First-principles data

N–Ir pair (neutral atoms, isolated), lowest electronic state found, relative to the separated-atom limit / scalar-relativistic PBE0 (remark: not checked against measurements) / interaction energy (0.5 Å apart) 811.3 eV / interaction energy (0.6 Å apart) 444.9 eV / interaction energy (0.7 Å apart) 244.6 eV
Fe–W pair (neutral atoms, isolated), lowest electronic state found, relative to the separated-atom limit / scalar-relativistic ωB97M-V (remark: not checked against measurements) / interaction energy (0.7 Å apart) 686.1 eV / interaction energy (0.8 Å apart) 378.9 eV / interaction energy (0.9 Å apart) 215.4 eV
isolated system of two neutral zirconium atoms, lowest electronic state found, relative to the separated-atom limit / scalar-relativistic r²SCAN (remark: not checked against measurements; r2SCAN's free Zr atom has a configuration that isn't the lowest in CCSD(T)) / interaction energy (1.6 Å apart) 9.030 eV / interaction energy (1.8 Å apart) 0.904 eV / interaction energy (2 Å apart) -1.924 eV / interaction energy (2.2 Å apart) -2.641 eV
Be–Al pair (neutral atoms, isolated), lowest electronic state found, relative to the separated-atom limit / scalar-relativistic ωB97M-V (remark: not checked against measurements) / interaction energy (2 Å apart) 0.159 eV / interaction energy (2.2 Å apart) -0.326 eV